With r²SCAN, we obtain for the (10-10) surface of KAlMo2O8 (P-3m1) (4.9 Å film) (remark: doubtful: it includes the strain energy of another functional's geometry) a specific surface energy of 2.2 J/m2.
With GGA-PBEsol, we obtain for Ir$_2$RuSi$_6$(100) (I4/mmm, tetragonal) (5.9-Å-thick slab) a specific surface energy of 1.4 J/m2.
Calculations on ordered Hf$_{0.5}$Ti$_{0.5}$Se$_2$(110) (I4$_1$/amd, tetragonal) (12.5-Å-thick slab) with GGA-PBEsol yield a specific surface energy of 0.2 J/m2.
With GGA-PBEsol, we obtain for the (001) surface of Fe2Co3 (C2/m) (4.0 Å film) a specific surface energy of 2.9 J/m2.
Calculations on ordered In$_{0.5}$Al$_{0.5}$Sb(110) (I$\bar{4}$2d, tetragonal) (6.7-Å-thick slab) with PET-OMat-S (machine-learned potential) yield a specific surface energy of 0.4 J/m2.
Calculations on the (0001) facet of geikielite (TiMgO$_3$) (9.4-Å-thick slab) with GGA-PBE yield a specific surface energy of 1.8 J/m2.
Calculations on monoclinic CoGe(100) (C2/m, monoclinic) (11.6-Å-thick slab) with BLYP (remark: doubtful: it includes the strain energy of another functional's geometry) yield a specific surface energy of 1.0 J/m2.
Calculations on Ta$_2$HfC$_3$(10$\bar{1}$0) (P$\bar{3}$m1, trigonal) (5.5-Å-thick slab) with GGA-PBE yield a specific surface energy of 3.7 J/m2.
Calculations on antifluorite Rb$_2$Se(110) (Fm$\bar{3}$m, cubic) (5.7-Å-thick slab) with r²SCAN yield a specific surface energy of 0.2 J/m2.
Calculations on the (110) surface of zinc-blende GaP (F-43m) (9.6 Å film) with GGA-PBE yield a specific surface energy of 0.7 J/m2. Experiment gives it a surface energy of 1.5 J/m² (single crystal, (110) face, indentation bend fracture).
Calculations on AlGa$_2$PAs$_2$(010) (Imm2, orthorhombic) (17.8-Å-thick slab) with PET-OMAD-S (machine-learned potential) yield a specific surface energy of 0.6 J/m2.
Calculations on ordered In$_{0.5}$Ga$_{0.5}$Bi(001) (P$\bar{4}$m2, tetragonal) (19.0-Å-thick slab) with GGA-PBEsol (remark: doubtful: it includes the strain energy of another functional's geometry) yield a specific surface energy of 0.3 J/m2.
With PET-OMat-S (machine-learned potential), we obtain for ordered Sc$_{0.75}$Al$_{0.25}$N(100) (I4/mmm, tetragonal) (4.4-Å-thick slab) a specific surface energy of 1.0 J/m2.
Calculations on AlIn$_2$As$_3$(100) (I$\bar{4}$m2, tetragonal) (6.3-Å-thick slab) with GGA-PBEsol yield a specific surface energy of 0.7 J/m2.
With DFT-LDA, we obtain for ScInO$_3$(100) (C2/m, monoclinic) (11.5-Å-thick slab) (remark: doubtful: it includes the strain energy of another functional's geometry) a specific surface energy of 1.2 J/m2.
Calculations on LuLaO$_3$(001) (Pnma, orthorhombic) (11.6-Å-thick slab) with GGA-PBE yield a specific surface energy of 1.1 J/m2.
Calculations on IrTiO$_4$(010) (Cmmm, orthorhombic) (6.5-Å-thick slab) with SevenNet-l3i5 (machine-learned potential) yield a specific surface energy of 0.6 J/m2.
Calculations on ordered Sc$_{0.5}$Al$_{0.5}$N(110) (P4/mmm, tetragonal) (6.5-Å-thick slab) with PET-OMAD-S (machine-learned potential) yield a specific surface energy of 1.2 J/m2.
Calculations on Al$_3$Cu$_4$(100) (C2/m, monoclinic) (4.2-Å-thick slab) with PW91 (remark: doubtful: it includes the strain energy of another functional's geometry) yield a specific surface energy of 1.6 J/m2.
Calculations on V$_2$B$_3$(001) (Cmcm, orthorhombic) (7.5-Å-thick slab) with PET-OMat-S (machine-learned potential) yield a specific surface energy of 3.6 J/m2.
With PBEsol+D3(BJ), we obtain for the (11-20) surface of Al3InAsSb3 (R3m) (17.3 Å film) (remark: doubtful: it includes the strain energy of another functional's geometry) a specific surface energy of 1.1 J/m2.
Calculations on C54 TiSi$_2$(010) (Fddd, orthorhombic) (10.2-Å-thick slab) with r2SCAN+D3(BJ) yield a specific surface energy of 2.4 J/m2.
Calculations on B2 FeTi(110) (16.5-Å-thick slab) with WC (remark: doubtful: it includes the strain energy of another functional's geometry) yield a specific surface energy of 2.8 J/m2.
Calculations on V$_2$ZrN$_3$(10$\bar{1}$0) (P$\bar{3}$m1, trigonal) (5.2-Å-thick slab) with GGA-PBEsol yield a specific surface energy of 2.3 J/m2.
With MACE-MPA-0+D3(BJ) (machine-learned potential), we obtain for the (10-10) surface of wurtzite InP (P63mc) (3.6 Å film) a specific surface energy of 0.6 J/m2. Experiment gives InP (F-43m) a surface energy of 0.86 J/m² ((110) face, fracture surface energy).
With SevenNet-l3i5 (machine-learned potential), we obtain for InAgSTe(11$\bar{2}$0) (R3m, rhombohedral) (4.0-Å-thick slab) a specific surface energy of 0.0 J/m2.
Calculations on GeSiCSn(11$\bar{2}$0) (R3m, rhombohedral) (7.5-Å-thick slab) with GGA-PBE (remark: doubtful: it includes the strain energy of another functional's geometry) yield a specific surface energy of 1.1 J/m2.
With PBE+D2, we obtain for the (010) surface of CdV2O6 (C2/m) (7.2 Å film) (remark: doubtful: it includes the strain energy of another functional's geometry) a specific surface energy of 0.6 J/m2.
With r²SCAN, we obtain for ordered Hf$_{0.75}$Zr$_{0.25}$N(100) (Imm2, orthorhombic) (4.8-Å-thick slab) (remark: doubtful: it includes the strain energy of another functional's geometry) a specific surface energy of 2.6 J/m2.
Calculations on TiWN$_2$(10$\bar{1}$0) (P$\bar{3}$m1, trigonal) (9.8-Å-thick slab) with PET-OMat-S (machine-learned potential) yield a specific surface energy of 1.0 J/m2.
With GGA-PBEsol, we obtain for WZrTe$_8$(100) (P422, tetragonal) (6.5-Å-thick slab) a specific surface energy of 0.2 J/m2.
With GGA-PBEsol, we obtain for the (010) surface of TiNbSi4 (P21/m) (3.6 Å film) a specific surface energy of 1.9 J/m2.